formula  symmetry  functional  result
RhPt2Zn5  I4/mmm  DFT (r2SCAN)  reflectance (450 nm) 42 %; reflectance (550 nm) 57 %; reflectance (633 nm) 60 %; reflectance (650 nm) 61 %
NiTe4O12  P1  r²SCAN+U  energy above hull 108 meV/atom; density 6.06 g/cm³; formation energy with spin-orbit coupling -1.006 eV/atom
NiSnF4  C2  r²SCAN+U+rVV10  electrons per atom (filled shells, F 2p) 5.7; band centre from the valence band top (filled shells, F 2p) -4.34 eV
MgNiAu2  P4/mmm  DFT (r2SCAN)  mean Bader basin volume (Mg) 5.2 Å³; mean Bader basin volume (Ni) 13.1 Å³; mean Bader basin volume (Au) 21.3 Å³